First-principles data

L12 VRh₃, +1.6% biaxial strain in the (111) plane by LDA -> density of states within about 0.2 eV of the Fermi energy 0.600 states/eV per atom, mean Fermi velocity ⟨vF⟩ 4.850 10⁵ m/s, elastic strain energy 13.41 meV/atom, mean in-plane stress (negative in compression) 10.02 GPa
TaPd2Au [I4/mmm], on the lattice of TaPd2Cu by r2SCAN -> density of states within about 0.2 eV of the Fermi energy 0.532 states/eV per atom, mean Fermi velocity ⟨vF⟩ 3.927 10⁵ m/s, G_VRH 111.3 GPa, polycrystalline Young's modulus (Hill) 300.4 GPa, C11 413.2 GPa, C12 303.6 GPa